crystal, symmetry, functional, magnetisation [T], spin polarisation at Fermi level [%]
Sc2Cr3Si4, P21/c, DFT (r2SCAN), 0.19, -14